scandium orthotantalate (ScTaO₄) [Cmmm], (100) surface plane, 13.3 Å thin film; PBE0; calculated VBM–CBM gap 3.05 eV